Relaxed structures from a DFT study of Ag on Al's site in Al8SbAs7 (F-43m)

They can include metastable forms and reference structures, such as a clean host or a free molecule. Learned potentials proposed many of the starting structures, and made any amorphous part.

A periodic cell (32 Al, 28 As and 4 Sb atoms), relaxed in r2SCAN:
64
Lattice="0 11.485 0 -11.485 0 0 0 0 11.485" pbc="T T T"
As -5.742 0.001 0
Sb 0 0 0
As -2.871 2.872 0.006
Sb -5.742 5.743 0
As 0.001 5.743 0
As -8.613 8.614 0.006
Al -4.311 1.431 1.432
Al -1.432 4.311 1.432
Al -10.054 7.173 1.432
Al -7.174 10.053 1.432
Al -9.989 1.496 1.496
Al -7.239 4.246 1.496
Al -4.247 7.238 1.496
Al -1.496 9.989 1.496
As -2.871 0.006 2.871
As -5.736 2.872 2.871
As -0.006 2.872 2.871
As -8.613 5.749 2.871
As -2.871 5.737 2.871
As -11.479 8.614 2.871
As -5.748 8.614 2.871
As -8.613 11.479 2.871
Al -7.238 1.495 4.247
Al -9.99 4.247 4.247
Al -1.496 7.238 4.247
Al -4.247 9.989 4.247
Al -1.432 1.431 4.311
Al -4.312 4.31 4.311
Al -7.175 7.173 4.311
Al -10.054 10.053 4.311
Sb -5.742 0 5.742
As 0.001 0.001 5.742
As -8.613 2.872 5.748
As -2.871 2.872 5.736
As -5.742 5.743 5.742
Sb 0 5.743 5.742
As -8.613 8.614 5.736
As -2.871 8.614 5.748
Al -10.054 1.431 7.175
Al -4.247 1.496 7.238
Al -1.496 4.246 7.239
Al -7.174 4.311 7.174
Al -9.989 7.238 7.238
Al -4.311 7.173 7.175
Al -7.239 9.989 7.239
Al -1.432 10.053 7.174
As -8.613 0.006 8.613
As -11.479 2.872 8.613
As -5.748 2.872 8.613
As -8.613 5.737 8.614
As -2.871 5.749 8.613
As -5.736 8.614 8.613
As -0.005 8.614 8.613
As -2.871 11.479 8.613
Al -1.496 1.495 9.989
Al -4.247 4.247 9.989
Al -7.238 7.238 9.989
Al -9.99 9.989 9.989
Al -7.175 1.431 10.054
Al -10.054 4.31 10.054
Al -1.432 7.173 10.054
Al -4.312 10.053 10.054
As -8.613 2.872 11.479
As -2.871 8.614 11.479

A periodic cell (1 Ag, 31 Al, 28 As and 4 Sb atoms, charge -2), relaxed in r2SCAN with forces of up to 0.18 eV/Å left:
64
Lattice="0 11.485 0 -11.485 0 0 0 0 11.485" pbc="T T T"
Sb -5.735 5.749 0.013
Sb -11.412 0.076 0.069
Al -4.324 1.421 1.423
Al -7.272 4.215 1.446
Al -10.065 7.163 1.422
Al -1.457 10.028 1.431
Al -1.453 4.306 1.462
Al -4.24 7.246 1.485
Al -7.181 10.033 1.461
Ag -9.83 1.655 1.635
As -5.766 2.853 2.86
As -0.111 2.94 2.935
As -8.633 5.721 2.861
As -2.895 5.752 2.871
As -5.734 8.592 2.871
As -0.004 8.614 2.857
As -8.545 11.374 2.936
As -2.872 11.482 2.856
Al -7.251 1.435 4.24
Al -10.052 4.236 4.24
Al -1.49 7.232 4.241
Al -4.253 9.995 4.241
Al -1.446 1.46 4.296
Al -4.332 4.295 4.293
Al -7.19 7.154 4.293
Al -10.025 10.04 4.298
As -8.629 2.858 5.724
As -2.896 2.872 5.741
As -5.755 5.731 5.733
As -8.614 8.59 5.741
As -2.875 8.61 5.74
As -0.01 11.477 5.717
Sb -5.717 0.006 5.767
Sb -11.481 5.768 5.768
Al -10.066 1.42 7.163
Al -1.501 4.244 7.225
Al -7.194 4.293 7.159
Al -4.32 7.166 7.166
Al -7.241 9.986 7.225
Al -1.432 10.055 7.167
Al -4.233 1.501 7.253
Al -9.986 7.253 7.253
As -5.744 2.868 8.593
As -0.011 2.862 8.605
As -8.619 5.743 8.594
As -2.884 5.741 8.609
As -5.746 8.602 8.609
As -0.011 8.623 8.618
As -8.624 11.475 8.605
As -2.863 11.476 8.618
Al -7.185 1.448 10.036
Al -1.461 1.443 10.029
Al -4.266 4.241 9.994
Al -10.038 4.301 10.037
Al -7.244 7.219 9.995
Al -1.438 7.169 10.049
Al -10.045 10.026 10.03
Al -4.317 10.048 10.048
As -8.552 2.933 11.358
As -2.879 2.864 11.479
As -0.015 5.726 11.475
As -8.622 8.607 11.478
As -2.872 8.615 11.469
As -5.761 11.471 11.475

A periodic cell (1 Ag, 31 Al, 28 As and 4 Sb atoms, atomic moments summing to 1.1 μB), relaxed in r2SCAN:
64
Lattice="0 11.485 0 -11.485 0 0 0 0 11.485" pbc="T T T"
Sb -11.461 0.026 0.039
As -2.888 2.87 0
As -8.615 8.598 0
Al -4.327 1.42 1.426
Al -7.25 4.236 1.431
Al -1.451 4.307 1.423
Al -10.066 7.16 1.426
Al -7.179 10.036 1.423
Al -4.24 7.246 1.475
Al -1.484 10.002 1.506
Ag -9.877 1.609 1.575
As -5.759 2.868 2.847
As -8.618 5.727 2.847
As -2.887 0 2.872
As -2.89 5.738 2.871
As -5.748 8.597 2.871
As -0.002 8.598 2.872
As -0.122 2.897 2.96
As -8.589 11.364 2.96
Al -7.255 1.495 4.228
Al -9.991 4.231 4.228
Al -1.506 7.228 4.24
Al -4.258 9.98 4.24
Al -1.48 1.415 4.348
Al -4.336 4.299 4.298
Al -7.187 7.151 4.298
Al -10.071 10.005 4.348
As -8.621 2.865 5.745
As -2.902 2.877 5.747
As -5.749 5.737 5.734
Sb -0.01 5.744 5.744
As -8.609 8.584 5.747
As -2.877 8.609 5.749
Sb -5.74 11.477 5.744
As -0.014 11.472 5.747
Al -10.065 1.421 7.168
Al -4.248 1.504 7.244
Al -1.508 4.245 7.231
Al -7.176 4.309 7.165
Al -9.983 7.237 7.244
Al -4.319 7.168 7.169
Al -7.24 9.979 7.231
Al -1.438 10.049 7.178
As -8.605 0.009 8.597
As -11.477 2.882 8.597
As -5.735 2.878 8.592
As -8.608 5.751 8.591
As -2.871 5.755 8.611
As -5.732 8.615 8.611
As -0.008 8.625 8.629
As -2.861 11.477 8.629
Al -7.164 1.456 10.025
Al -1.476 1.524 9.996
Al -10.03 4.322 10.025
Al -4.256 4.255 9.979
Al -7.231 7.23 9.98
Al -9.963 10.011 9.996
Al -1.432 7.17 10.062
Al -4.316 10.054 10.062
As -8.563 2.923 11.359
As -5.76 -0.001 11.476
As -0.002 5.726 11.476
Sb -5.729 5.756 11.479
As -2.857 8.63 11.478

A periodic cell (1 Ag, 31 Al, 28 As and 4 Sb atoms, charge +2), relaxed in r2SCAN:
64
Lattice="0 11.485 0 -11.485 0 0 0 0 11.485" pbc="T T T"
Sb -11.45 0.036 0.041
As -2.898 2.875 0.011
As -8.611 8.588 0.011
Al -4.331 1.414 1.427
Al -7.258 4.228 1.433
Al -1.454 4.32 1.401
Al -10.073 7.155 1.427
Al -7.166 10.032 1.401
Al -4.234 7.252 1.456
Al -1.484 10.002 1.548
Ag -9.884 1.597 1.583
As -5.755 2.87 2.841
As -8.616 5.731 2.841
As -2.892 0.009 2.879
As -2.896 5.733 2.873
As -11.478 8.594 2.88
As -5.752 8.59 2.873
As -0.139 2.878 2.966
As -8.608 11.344 2.969
Al -7.267 1.533 4.205
Al -9.953 4.219 4.205
Al -1.518 7.235 4.221
Al -4.251 9.968 4.221
Al -4.343 4.302 4.3
Al -7.184 7.143 4.3
Al -1.496 1.395 4.375
Al -10.092 9.989 4.377
As -2.909 2.881 5.745
As -5.746 5.74 5.735
Sb -0.029 5.739 5.74
As -8.606 8.577 5.746
Sb -5.747 11.458 5.74
As -8.622 2.865 5.765
As -2.878 8.609 5.759
As -0.018 11.469 5.756
Al -10.074 1.413 7.168
Al -4.255 1.524 7.244
Al -1.521 4.242 7.234
Al -7.165 4.321 7.167
Al -9.962 7.231 7.244
Al -4.321 7.165 7.169
Al -7.244 9.966 7.234
Al -1.436 10.05 7.18
As -8.594 0.02 8.588
As -11.466 2.892 8.588
As -5.74 2.885 8.597
As -8.601 5.747 8.597
As -2.866 5.765 8.614
As -5.722 8.62 8.614
As -0.013 8.628 8.638
As -2.859 11.473 8.638
Al -7.153 1.451 10.021
Al -1.486 1.58 9.973
Al -10.036 4.335 10.02
Al -4.252 4.263 9.966
Al -7.223 7.234 9.966
Al -9.906 10 9.973
Al -1.429 7.17 10.072
Al -4.317 10.057 10.072
As -8.593 2.895 11.356
As -5.758 0.004 11.477
As -11.482 5.728 11.477
Sb -5.735 5.751 11.479
As -2.837 8.65 11.48

A periodic cell (1 Ag, 31 Al, 28 As and 4 Sb atoms, charge -1, atomic moments summing to 0.5 μB), relaxed in r2SCAN:
64
Lattice="0 11.485 0 -11.485 0 0 0 0 11.485" pbc="T T T"
Sb -11.464 0.024 0.027
Al -4.33 1.415 1.419
Al -7.268 4.219 1.428
Al -1.477 4.325 1.449
Al -10.072 7.158 1.419
Al -7.161 10.011 1.449
Al -4.247 7.241 1.481
Al -1.485 10.003 1.499
Ag -9.894 1.592 1.61
As -5.774 2.849 2.846
As -8.638 5.713 2.845
As -0.146 2.908 2.899
As -2.906 5.754 2.875
As -5.734 8.58 2.875
As -0.008 8.597 2.873
As -8.579 11.339 2.9
As -2.891 11.481 2.873
Al -7.269 1.438 4.214
Al -10.048 4.218 4.214
Al -1.468 1.449 4.314
Al -4.345 4.293 4.29
Al -7.196 7.141 4.29
Al -1.509 7.228 4.252
Al -10.039 10.018 4.314
Al -4.26 9.979 4.251
As -8.638 2.849 5.71
As -2.908 2.874 5.742
As -5.758 5.729 5.731
Sb -0.005 5.748 5.747
As -8.613 8.579 5.742
Sb -5.737 11.481 5.748
As -0.01 11.477 5.714
As -2.875 8.614 5.756
Al -7.197 4.29 7.146
Al -10.07 1.417 7.156
Al -4.245 1.496 7.244
Al -1.512 4.249 7.22
Al -9.992 7.242 7.244
Al -4.323 7.163 7.165
Al -7.239 9.976 7.22
Al -1.425 10.062 7.171
As -8.609 -0.001 8.59
As -5.747 2.869 8.583
As -0.004 2.879 8.59
As -8.618 5.741 8.583
As -2.877 5.753 8.609
As -5.734 8.611 8.607
As -0.006 8.632 8.629
As -2.856 11.48 8.629
Al -7.179 1.454 10.029
Al -1.477 1.52 10.013
Al -10.035 4.309 10.027
Al -4.27 4.251 9.974
Al -7.236 7.218 9.974
Al -9.967 10.011 10.013
Al -1.431 7.17 10.057
Al -4.317 10.056 10.057
As -8.587 2.902 11.363
As -2.899 2.88 11.481
Sb -5.738 5.749 11.478
As -0.013 5.72 11.475
As -8.606 8.588 11.481
As -2.863 8.624 11.474
As -5.767 11.475 11.474

A periodic cell (1 Ag, 31 Al, 28 As and 4 Sb atoms, charge +1, atomic moments summing to 0.6 μB), relaxed in r2SCAN:
64
Lattice="0 11.485 0 -11.485 0 0 0 0 11.485" pbc="T T T"
Sb -11.469 0.018 0.027
As -2.905 2.877 -0.001
As -8.608 8.582 0
Al -4.332 1.412 1.42
Al -7.262 4.225 1.425
Al -1.475 4.327 1.412
Al -10.076 7.156 1.42
Al -7.159 10.012 1.412
Al -4.245 7.242 1.465
Al -1.493 9.994 1.54
Ag -9.905 1.582 1.582
As -5.765 2.861 2.836
As -8.627 5.722 2.834
As -0.159 2.88 2.932
As -2.905 5.742 2.872
As -5.746 8.582 2.873
As -0.005 8.587 2.878
As -8.608 11.328 2.932
As -2.899 11.483 2.877
Al -7.271 1.503 4.205
Al -9.984 4.216 4.206
Al -1.522 7.229 4.24
Al -4.259 9.967 4.238
Al -4.349 4.298 4.293
Al -7.19 7.138 4.293
Al -1.497 1.406 4.356
Al -10.082 9.99 4.356
As -8.631 2.855 5.739
As -2.913 2.877 5.742
As -5.752 5.735 5.732
Sb -0.024 5.733 5.732
As -8.61 8.574 5.742
Sb -5.754 11.463 5.732
As -0.019 11.469 5.739
As -2.879 8.61 5.759
Al -10.075 1.413 7.16
Al -4.256 1.512 7.24
Al -1.519 4.243 7.227
Al -7.18 4.307 7.155
Al -9.976 7.231 7.24
Al -4.323 7.164 7.168
Al -7.245 9.969 7.227
Al -1.434 10.053 7.177
As -8.6 0.013 8.585
As -11.475 2.887 8.584
As -5.744 2.877 8.586
As -8.609 5.743 8.586
As -2.87 5.758 8.608
As -5.729 8.617 8.607
As -0.012 8.628 8.635
As -2.859 11.475 8.635
Al -7.161 1.451 10.02
Al -1.483 1.571 9.99
Al -10.038 4.327 10.019
Al -4.262 4.26 9.966
Al -7.226 7.225 9.966
Al -9.916 10.004 9.99
Al -1.433 7.167 10.065
Al -4.32 10.054 10.065
As -8.599 2.89 11.355
Sb -5.739 5.748 11.471
As -0.006 5.723 11.474
As -2.849 8.638 11.475
As -5.763 11.482 11.473

A periodic cell (1 Ag, 31 Al, 28 As and 4 Sb atoms, charge -2), relaxed in r2SCAN:
64
Lattice="0 11.485 0 -11.485 0 0 0 0 11.485" pbc="T T T"
As -5.743 0.02 0.009
As -2.866 2.858 0.016
As -11.464 5.742 0.009
As -8.626 8.617 0.015
Al -4.305 1.433 1.427
Al -1.433 4.316 1.431
Al -10.05 7.179 1.428
Al -7.169 10.05 1.431
Al -9.99 1.494 1.488
Al -7.226 4.257 1.485
Al -4.252 7.232 1.488
Al -1.498 9.986 1.492
As -2.873 0.021 2.855
As -5.735 2.859 2.85
As -0.004 2.87 2.868
As -8.624 5.749 2.85
As -2.869 5.739 2.875
As -11.464 8.61 2.855
As -5.745 8.615 2.874
As -8.614 11.481 2.868
Al -7.23 1.493 4.248
Al -9.991 4.254 4.247
Al -1.437 1.432 4.314
Al -4.354 4.318 4.315
Al -7.166 7.131 4.315
Al -1.494 7.271 4.251
Al -10.052 10.046 4.314
Al -4.212 9.99 4.25
As -11.47 0.014 5.739
As -8.623 2.862 5.74
As -2.868 2.881 5.735
As -5.785 5.699 5.689
Sb -0.007 5.739 5.739
As -8.603 8.617 5.735
As -2.814 8.67 5.684
Sb -5.745 11.476 5.738
Al -7.159 4.325 7.124
Al -1.438 10.045 7.128
Al -10.049 1.434 7.162
Al -4.249 1.492 7.228
Al -9.991 7.235 7.228
Ag -4.288 7.194 7.157
Al -1.489 4.249 7.276
Al -7.234 9.994 7.276
As -8.627 0.027 8.611
As -11.457 2.856 8.611
As -5.738 2.887 8.606
As -8.598 5.745 8.607
As -0.01 8.612 8.609
As -2.872 11.473 8.609
As -2.816 5.699 8.654
As -5.784 8.667 8.654
Al -7.164 1.442 10.04
Al -1.495 1.49 9.983
Al -10.042 4.319 10.041
Al -4.199 4.258 9.982
Al -1.437 7.126 10.045
Al -7.227 7.284 9.98
Al -9.994 9.989 9.984
Al -4.357 10.047 10.045
Sb -0.001 -0.001 11.483
As -8.608 2.875 11.474
Sb -5.741 5.744 11.463
As -2.87 8.613 11.47

A periodic cell (1 Ag, 31 Al, 28 As and 4 Sb atoms, atomic moments summing to 1.1 μB), relaxed in r2SCAN:
64
Lattice="0 11.485 0 -11.485 0 0 0 0 11.485" pbc="T T T"
As -5.742 0.006 0
As -2.857 2.857 0.018
As -11.477 5.743 0
As -8.627 8.628 0.017
Al -4.297 1.431 1.43
Al -1.43 4.319 1.432
Al -10.052 7.188 1.431
Al -7.165 10.054 1.433
Al -9.985 1.5 1.486
Al -7.231 4.253 1.489
Al -4.248 7.235 1.487
Al -1.486 9.998 1.488
As -2.86 0.023 2.849
As -11.461 8.624 2.85
As -8.61 -0.001 2.864
As -5.737 2.872 2.864
As -0.001 2.875 2.864
As -8.612 5.746 2.864
As -2.86 5.752 2.868
As -5.731 8.624 2.869
Al -7.229 1.494 4.245
Al -9.991 4.255 4.245
Al -1.481 7.277 4.235
Al -4.206 10.003 4.235
Al -1.423 1.43 4.302
Al -4.294 4.318 4.307
Al -7.166 7.189 4.307
Al -10.054 10.06 4.301
As -11.468 0.015 5.73
As -8.619 2.865 5.736
As -2.869 2.861 5.729
As -5.81 5.674 5.706
Sb -0.003 5.751 5.733
As -8.622 8.615 5.729
As -2.826 8.658 5.695
Sb -5.733 11.481 5.732
Al -1.427 10.057 7.124
Al -10.051 1.433 7.152
Al -4.251 1.491 7.231
Al -1.489 4.245 7.217
Al -7.189 4.295 7.178
Al -9.993 7.233 7.232
Ag -4.291 7.192 7.175
Al -7.238 9.995 7.218
As -8.617 0.015 8.613
As -11.469 2.866 8.613
As -5.747 2.863 8.612
As -8.621 5.737 8.612
As -0.009 8.622 8.597
As -2.862 11.476 8.598
As -2.836 5.664 8.684
As -5.82 8.648 8.684
Al -1.493 1.493 9.979
Al -4.252 4.221 10.011
Al -7.263 7.232 10.011
Al -1.428 7.182 10.047
Al -9.992 9.99 9.978
Al -4.301 10.056 10.047
Al -7.17 1.433 10.051
Al -10.052 4.314 10.051
Sb -11.48 0.004 11.478
As -8.61 2.874 11.476
Sb -5.743 5.741 11.483
As -2.867 8.617 11.477

A periodic cell (1 Ag, 31 Al, 28 As and 4 Sb atoms, charge +2), relaxed in r2SCAN:
64
Lattice="0 11.485 0 -11.485 0 0 0 0 11.485" pbc="T T T"
As -2.863 2.859 0.022
Sb -5.751 5.744 0.004
As -8.64 8.637 0.022
Al -4.3 1.428 1.431
Al -1.437 4.334 1.427
Al -10.071 7.201 1.431
Al -7.166 10.064 1.427
Al -9.972 1.527 1.491
Al -7.24 4.258 1.493
Al -4.249 7.251 1.483
Al -1.493 10.006 1.488
As -2.863 0.029 2.848
As -11.47 8.638 2.848
As -5.744 2.877 2.859
As -0.02 2.881 2.865
As -8.622 5.755 2.857
As -2.876 5.756 2.867
As -5.744 8.625 2.866
As -8.619 11.48 2.865
Al -7.234 1.513 4.231
Al -9.986 4.266 4.231
Al -1.502 7.302 4.212
Al -4.201 10 4.213
Al -1.431 1.431 4.303
Al -4.298 4.329 4.308
Al -7.171 7.203 4.306
Al -10.068 10.068 4.304
As -11.482 0.017 5.725
As -8.63 2.87 5.737
As -2.885 2.862 5.721
As -5.823 5.678 5.711
Sb -0.029 5.765 5.731
As -8.637 8.615 5.723
As -2.867 8.634 5.735
Sb -5.737 11.475 5.734
Al -10.066 1.433 7.138
Al -1.431 10.07 7.122
Al -4.256 1.514 7.236
Al -7.198 4.303 7.184
Al -1.513 4.253 7.202
Al -9.987 7.242 7.236
Ag -4.319 7.178 7.196
Al -7.245 9.986 7.204
As -8.622 0.022 8.608
As -11.478 2.878 8.608
As -5.766 2.863 8.611
As -8.637 5.734 8.612
As -0.026 8.623 8.593
As -2.878 11.473 8.593
As -2.858 5.673 8.69
As -5.827 8.638 8.692
Al -1.507 1.517 9.957
Al -4.266 4.217 10.004
Al -7.282 7.232 10.008
Al -9.982 9.993 9.956
Al -7.178 1.436 10.052
Al -10.064 4.322 10.052
Al -1.432 7.199 10.055
Al -4.301 10.067 10.054
As -5.756 0.013 11.482
Sb -0.002 0.012 11.473
As -8.618 2.882 11.47
As -0.001 5.744 11.483
As -2.874 8.626 11.474

A periodic cell (1 Ag, 31 Al, 28 As and 4 Sb atoms, charge +2, atomic moments summing to 1.1 μB), relaxed in r2SCAN:
64
Lattice="0 11.485 0 -11.485 0 0 0 0 11.485" pbc="T T T"
As -5.744 0.013 0.007
As -2.843 2.838 0.029
As -11.471 5.74 0.007
Sb -5.751 5.733 0.002
As -8.645 8.64 0.029
Al -4.3 1.427 1.437
Al -1.412 4.312 1.425
Al -10.057 7.184 1.437
Al -7.171 10.072 1.424
Al -9.971 1.514 1.49
Al -7.245 4.239 1.496
Al -4.215 7.269 1.488
Al -1.481 10.002 1.486
As -2.85 0.028 2.844
As -11.456 8.633 2.845
As -8.61 -0.001 2.874
As -5.736 2.877 2.866
As 0 2.874 2.874
As -8.607 5.748 2.866
As -2.863 5.734 2.858
As -5.75 8.621 2.858
Al -7.232 1.513 4.236
Al -9.971 4.252 4.236
Al -1.485 7.299 4.203
Al -4.184 10 4.202
Al -1.418 1.427 4.303
Al -4.293 4.312 4.303
Al -7.172 7.191 4.303
Al -10.057 10.066 4.303
As -11.475 0.009 5.729
As -2.875 2.857 5.72
As -5.799 5.685 5.707
Sb -0.017 5.747 5.731
As -8.627 8.609 5.719
As -2.851 8.634 5.705
Sb -5.737 11.467 5.731
As -8.612 2.872 5.756
Al -10.055 1.428 7.14
Al -1.428 10.056 7.118
Al -4.232 1.503 7.24
Al -1.514 4.245 7.206
Al -7.178 4.305 7.191
Ag -4.29 7.195 7.21
Al -9.981 7.251 7.239
Al -7.238 9.97 7.205
As -8.611 0.01 8.608
As -11.473 2.872 8.608
As -5.757 2.855 8.619
As -8.628 5.726 8.619
As -0.022 8.614 8.594
As -2.87 11.461 8.594
As -2.844 5.666 8.707
As -5.819 8.641 8.707
Al -1.497 1.497 9.952
Al -4.23 4.198 10.017
Al -7.285 7.254 10.016
Al -9.987 9.987 9.951
Al -7.173 1.422 10.057
Al -10.062 4.311 10.057
Al -1.42 7.179 10.059
Al -4.304 10.064 10.059
Sb -11.475 0.009 11.474
As -8.611 2.873 11.467
As -2.858 8.626 11.47

A periodic cell (1 Ag, 31 Al, 28 As and 4 Sb atoms, charge -1, atomic moments summing to 0.6 μB), relaxed in r2SCAN:
64
Lattice="0 11.485 0 -11.485 0 0 0 0 11.485" pbc="T T T"
As -5.745 0.017 0.006
As -2.86 2.86 0.014
As -11.466 5.74 0.006
Sb -5.745 5.74 0.004
As -8.624 8.623 0.014
As -2.862 8.621 0.005
Al -4.304 1.432 1.427
Al -1.432 4.319 1.433
Al -10.052 7.18 1.427
Al -7.165 10.051 1.433
Al -9.989 1.495 1.486
Al -7.24 4.244 1.486
Al -4.248 7.236 1.495
Al -1.485 9.999 1.498
As -5.741 2.855 2.849
As -8.629 5.742 2.848
As -2.865 0.026 2.854
As -0.005 2.871 2.865
As -2.869 5.74 2.874
As -11.459 8.618 2.854
As -5.744 8.614 2.874
As -8.612 11.479 2.865
Al -7.234 1.489 4.244
Al -9.995 4.25 4.243
Al -1.494 7.277 4.237
Al -4.207 9.989 4.236
Al -1.433 1.436 4.311
Al -4.357 4.318 4.3
Al -7.166 7.127 4.299
Al -10.047 10.05 4.311
As -11.468 0.016 5.734
As -8.624 2.86 5.737
As -2.884 2.881 5.725
As -5.787 5.698 5.695
Sb -0.006 5.751 5.731
As -8.603 8.6 5.724
As -2.818 8.665 5.699
Sb -5.732 11.477 5.731
Al -7.167 4.317 7.124
Al -1.43 10.054 7.125
Al -10.049 1.434 7.153
Al -4.25 1.493 7.231
Al -1.52 4.274 7.228
Al -9.991 7.234 7.231
Ag -4.295 7.189 7.17
Al -7.21 9.964 7.228
As -8.606 0.004 8.603
As -11.48 2.878 8.603
As -5.746 2.879 8.6
As -8.605 5.737 8.6
As -0.006 8.62 8.603
As -2.864 11.478 8.603
As -2.829 5.712 8.713
As -5.772 8.655 8.713
Al -7.164 1.437 10.039
Al -1.495 1.494 9.977
Al -4.243 4.237 10.004
Al -10.047 4.319 10.04
Al -7.247 7.241 10.003
Al -9.99 9.989 9.978
Al -1.417 7.173 10.069
Al -4.31 10.067 10.069
Sb -11.481 0.003 11.477
As -8.614 2.87 11.466

A periodic cell (1 Ag, 31 Al, 28 As and 4 Sb atoms, charge +1, atomic moments summing to 0.6 μB), relaxed in r2SCAN:
64
Lattice="0 11.485 0 -11.485 0 0 0 0 11.485" pbc="T T T"
As -2.844 2.857 0.014
Sb -5.739 5.745 0.002
As -8.625 8.638 0.014
Al -4.289 1.433 1.426
Al -1.419 4.325 1.421
Al -10.05 7.194 1.426
Al -7.157 10.064 1.421
Al -9.97 1.513 1.476
Al -7.232 4.25 1.481
Al -4.238 7.245 1.473
Al -1.476 10.007 1.48
As -2.848 0.03 2.842
As -11.453 8.635 2.842
As -8.604 0.001 2.86
As -11.482 2.879 2.86
As -5.731 2.878 2.854
As -8.605 5.752 2.854
As -2.858 5.753 2.857
As -5.73 8.625 2.856
Al -7.221 1.501 4.225
Al -9.982 4.261 4.225
Al -1.486 7.288 4.203
Al -4.195 9.996 4.203
Al -1.418 1.435 4.296
Al -4.291 4.323 4.294
Al -7.16 7.192 4.293
Al -10.048 10.065 4.296
As -11.467 0.017 5.721
As -8.61 2.873 5.732
As -2.87 2.866 5.718
As -5.796 5.687 5.698
Sb -0.007 5.763 5.73
As -8.617 8.612 5.718
As -2.839 8.644 5.713
Sb -5.718 11.476 5.729
Al -10.047 1.436 7.131
Al -1.42 10.062 7.119
Al -4.244 1.5 7.226
Al -7.176 4.306 7.169
Al -1.506 4.26 7.196
Al -9.983 7.238 7.225
Ag -4.292 7.191 7.195
Al -7.223 9.977 7.194
As -8.602 0.016 8.601
As -11.466 2.881 8.602
As -5.743 2.867 8.602
As -8.616 5.739 8.602
As -0.006 8.623 8.59
As -2.86 11.477 8.59
As -2.836 5.678 8.702
As -5.806 8.647 8.702
Al -1.491 1.503 9.95
Al -9.979 9.991 9.95
Al -7.16 1.437 10.041
Al -4.253 4.216 10.001
Al -10.045 4.322 10.042
Al -7.267 7.229 10.001
Al -1.414 7.194 10.053
Al -4.288 10.068 10.052
Sb -11.467 0.016 11.469
As -5.737 0.017 11.481
As -8.604 2.878 11.461
As -11.466 5.745 11.481
As -2.855 8.627 11.474

A periodic cell (1 Ag, 31 Al, 28 As and 4 Sb atoms, charge +1, atomic moments summing to 1.6 μB), relaxed in r2SCAN:
64
Lattice="0 11.485 0 -11.485 0 0 0 0 11.485" pbc="T T T"
As -5.743 0.007 0.002
As -2.852 2.846 0.023
As -11.477 5.741 0.002
As -8.638 8.632 0.023
Al -4.301 1.43 1.431
Al -1.418 4.312 1.428
Al -10.054 7.183 1.431
Al -7.172 10.066 1.428
Al -9.979 1.505 1.492
Al -7.239 4.244 1.498
Al -4.22 7.264 1.496
Al -1.486 9.998 1.486
As -2.857 0.027 2.843
As -11.457 8.627 2.842
As -8.609 0.001 2.869
As -11.483 2.875 2.869
As -5.735 2.875 2.866
As -8.609 5.749 2.866
As -2.861 5.737 2.865
As -5.747 8.623 2.865
Al -7.231 1.51 4.247
Al -9.974 4.253 4.247
Al -1.474 7.298 4.226
Al -4.186 10.01 4.226
Al -1.419 1.427 4.299
Al -4.294 4.312 4.312
Al -7.171 7.189 4.311
Al -10.057 10.065 4.3
As -11.469 0.015 5.728
As -8.618 2.866 5.748
As -2.867 2.858 5.722
As -5.806 5.678 5.712
Sb -0.011 5.74 5.724
As -8.626 8.617 5.722
As -2.828 8.656 5.685
Sb -5.745 11.472 5.724
Al -1.424 10.06 7.117
Al -10.053 1.431 7.152
Al -4.234 1.499 7.237
Al -1.492 4.235 7.22
Al -7.187 4.297 7.187
Ag -4.282 7.202 7.181
Al -9.985 7.251 7.237
Al -7.249 9.991 7.22
As -8.621 0.013 8.61
As -11.471 2.863 8.61
As -5.757 2.856 8.618
As -8.628 5.727 8.618
As -0.018 8.618 8.594
As -2.866 11.465 8.594
As -2.837 5.659 8.68
As -5.824 8.647 8.68
Al -1.494 1.493 9.974
Al -4.224 4.21 10.016
Al -1.428 7.172 10.046
Al -7.274 7.26 10.016
Al -9.991 9.991 9.974
Al -4.312 10.056 10.046
Al -7.177 1.423 10.058
Al -10.061 4.307 10.058
Sb -11.483 0.001 11.474
As -8.612 2.872 11.473
Sb -5.752 5.732 11.477
As -2.864 8.619 11.465
